First-principles data

an extra Ir atom in amorphous Ru46W28N26, relaxed from the largest voids, mean over sites by RPBE on r2SCAN geometries (remark: the same calculation in r2SCAN missed its lab check; a learned potential made the glass; some hops don't start from their lowest state; single hops understate the barrier to diffusion) => lowest hopping barrier (single jump) 1.14 eV, insertion energy at the transition state of the easiest hop, with respect to bulk Ir 2.20 eV
an extra Mo atom in amorphous TaC, relaxed from the largest voids, mean over sites by PBEsol on r2SCAN geometries (remark: the same calculation in r2SCAN missed its lab check; a learned potential made the glass; a lower path may be missing; the glass settled further at some sites; single hops understate the barrier to diffusion) => lowest hopping barrier (single jump) 1.99 eV, insertion energy at the transition state of the easiest hop, with respect to bulk Mo 1.07 eV
excess Cu atom in non-crystalline Ti42Si8N50, starting positions at the largest voids, after relaxation, mean over sites by RPBE on r2SCAN geometries (remark: the same calculation in r2SCAN missed its lab check; a learned potential made the glass; single hops understate the barrier to diffusion) => lowest hopping barrier (single jump) 1.00 eV, insertion energy at the transition state of the easiest hop, with respect to bulk Cu 1.82 eV
excess Rh atom in non-crystalline Ru50Ta50, starting positions at the largest voids, after relaxation, mean over sites by PBEsol on r2SCAN geometries (remark: the same calculation in r2SCAN missed its lab check; a learned potential made the glass; other atoms move most in some hops; single hops understate the barrier to diffusion) => lowest hopping barrier (single jump) 1.03 eV
excess Na atom in non-crystalline Ru50Ta50, starting positions at the largest voids, after relaxation, mean over sites by r²SCAN (remark: this method missed its lab check; a learned potential made the glass; single hops understate the barrier to diffusion) => lowest hopping barrier (single jump) 1.64 eV
excess Ir atom in non-crystalline Ru50Zr50, starting positions at the largest voids, after relaxation, mean over sites by RPBE on r2SCAN geometries (remark: the same calculation in r2SCAN missed its lab check; a learned potential made the glass; single hops understate the barrier to diffusion) => lowest hopping barrier (single jump) 1.06 eV
an extra Ru atom in amorphous Ta36Si14N50, relaxed from the largest voids, mean over sites by PBEsol on r2SCAN geometries (remark: the same calculation in r2SCAN missed its lab check; a learned potential made the glass; the glass settled further at some sites; single hops understate the barrier to diffusion) => lowest hopping barrier (single jump) 1.29 eV, insertion energy at the transition state of the easiest hop, with respect to bulk Ru 1.62 eV
an extra Si atom in amorphous Ti47N33O20, relaxed from the largest voids, mean over sites by RPBE on r2SCAN geometries (remark: the same calculation in r2SCAN missed its lab check; a learned potential made the glass; single hops understate the barrier to diffusion) => lowest hopping barrier (single jump) 1.12 eV, insertion energy at the transition state of the easiest hop, with respect to bulk Si 2.47 eV
excess Mo atom in non-crystalline MoN, starting positions at the largest voids, after relaxation, mean over sites by r²SCAN (remark: this method missed its lab check; a learned potential made the glass; some hops don't start from their lowest state; single hops understate the barrier to diffusion) => lowest hopping barrier (single jump) 1.18 eV, insertion energy at the transition state of the easiest hop, with respect to bulk Mo 1.64 eV
excess W atom in non-crystalline Ru80P20, starting positions at the largest voids, after relaxation, mean over sites by RPBE on r2SCAN geometries (remark: the same calculation in r2SCAN missed its lab check; a learned potential made the glass; some hops don't start from their lowest state; single hops understate the barrier to diffusion) => lowest hopping barrier (single jump) 1.34 eV
excess Ga atom in non-crystalline WN, starting positions at the largest voids, after relaxation, mean over sites by RPBE on r2SCAN geometries (remark: the same calculation in r2SCAN missed its lab check; a learned potential made the glass; some hops end in hardly any well; the glass settled further at some sites; a lower path may be missing; other atoms move most in some hops; single hops understate the barrier to diffusion) => lowest hopping barrier (single jump) 1.66 eV, insertion energy at the transition state of the easiest hop, with respect to bulk Ga 2.67 eV
excess Ir atom in non-crystalline Pd78Cu6Si16, starting positions at the largest voids, after relaxation, mean over sites by RPBE on r2SCAN geometries (remark: the same calculation in r2SCAN missed its lab check; a learned potential made the glass; single hops understate the barrier to diffusion) => lowest hopping barrier (single jump) 0.89 eV
excess Cu atom in non-crystalline Ni50Zr50, starting positions at the largest voids, after relaxation, mean over sites by RPBE on r2SCAN geometries (remark: the same calculation in r2SCAN missed its lab check; a learned potential made the glass; single hops understate the barrier to diffusion) => lowest hopping barrier (single jump) 0.67 eV
an extra Au atom in amorphous W2N, relaxed from the largest voids, mean over sites by PBEsol on r2SCAN geometries (remark: the same calculation in r2SCAN missed its lab check; a learned potential made the glass; other atoms move most in some hops; the glass settled further at some sites; single hops understate the barrier to diffusion) => lowest hopping barrier (single jump) 2.33 eV, insertion energy at the transition state of the easiest hop, with respect to bulk Au 2.47 eV
excess Ir atom in non-crystalline Pd80Si20, starting positions at the largest voids, after relaxation, mean over sites by PBEsol on r2SCAN geometries (remark: the same calculation in r2SCAN missed its lab check; a learned potential made the glass; some hops end in hardly any well; single hops understate the barrier to diffusion) => lowest hopping barrier (single jump) 1.17 eV
excess Mo atom in non-crystalline Ta50N32O18, starting positions at the largest voids, after relaxation, mean over sites by r²SCAN (remark: this method missed its lab check; a learned potential made the glass; some hops end in hardly any well; a lower path may be missing; the glass settled further at some sites; single hops understate the barrier to diffusion) => lowest hopping barrier (single jump) 1.52 eV, insertion energy at the transition state of the easiest hop, with respect to bulk Mo 2.58 eV
excess Li atom in non-crystalline TiN, starting positions at the largest voids, after relaxation, mean over sites by r²SCAN (remark: this method missed its lab check; a learned potential made the glass; other atoms move most in some hops; the glass settled further at some sites; some hops end in hardly any well; single hops understate the barrier to diffusion) => lowest hopping barrier (single jump) 1.07 eV, insertion energy at the transition state of the easiest hop, with respect to bulk Li 0.56 eV
excess Cu atom in non-crystalline Ti42C17N41, starting positions at the largest voids, after relaxation, mean over sites by PBEsol on r2SCAN geometries (remark: the same calculation in r2SCAN missed its lab check; a learned potential made the glass; single hops understate the barrier to diffusion) => lowest hopping barrier (single jump) 0.79 eV, insertion energy at the transition state of the easiest hop, with respect to bulk Cu 1.22 eV
excess Al atom in non-crystalline Ni60Nb40, starting positions at the largest voids, after relaxation, mean over sites by PBEsol on r2SCAN geometries (remark: the same calculation in r2SCAN missed its lab check; a learned potential made the glass; single hops understate the barrier to diffusion) => lowest hopping barrier (single jump) 1.60 eV
excess Si atom in non-crystalline Ta50C25N25, starting positions at the largest voids, after relaxation, mean over sites by PBEsol on r2SCAN geometries (remark: the same calculation in r2SCAN missed its lab check; a learned potential made the glass; other atoms move most in some hops; some hops don't start from their lowest state; the glass settled further at some sites; single hops understate the barrier to diffusion) => lowest hopping barrier (single jump) 1.77 eV, insertion energy at the transition state of the easiest hop, with respect to bulk Si 2.01 eV
excess Au atom in non-crystalline TaN, starting positions at the largest voids, after relaxation, mean over sites by PBEsol on r2SCAN geometries (remark: the same calculation in r2SCAN missed its lab check; a learned potential made the glass; a lower path may be missing; single hops understate the barrier to diffusion) => lowest hopping barrier (single jump) 3.14 eV, insertion energy at the transition state of the easiest hop, with respect to bulk Au 3.59 eV
excess K atom in non-crystalline WN, starting positions at the largest voids, after relaxation, mean over sites by r²SCAN (remark: this method missed its lab check; a learned potential made the glass; a lower path may be missing; some hops end in hardly any well; other atoms move most in some hops; single hops understate the barrier to diffusion) => lowest hopping barrier (single jump) 3.36 eV, insertion energy at the transition state of the easiest hop, with respect to bulk K 4.47 eV
excess Si atom in non-crystalline TiN, starting positions at the largest voids, after relaxation, mean over sites by RPBE on r2SCAN geometries (remark: the same calculation in r2SCAN missed its lab check; a learned potential made the glass; the glass settled further at some sites; single hops understate the barrier to diffusion) => lowest hopping barrier (single jump) 1.69 eV, insertion energy at the transition state of the easiest hop, with respect to bulk Si 2.33 eV
an extra Sn atom in amorphous Ti42C17N41, relaxed from the largest voids, mean over sites by r²SCAN (remark: this method missed its lab check; a learned potential made the glass; some hops end in hardly any well; the glass settled further at some sites; single hops understate the barrier to diffusion) => lowest hopping barrier (single jump) 1.54 eV, insertion energy at the transition state of the easiest hop, with respect to bulk Sn 2.82 eV